Computed values

Within rev-vdW-DF2, the reaction RuCl3* → RuCl2* + Cl* on Al-terminated RuAl(100) (remark: this method missed its lab check; a bond is so stretched that an adsorbate may be little more than its pieces) is found to have an activation energy from the adsorbed reactant of 0.01 eV.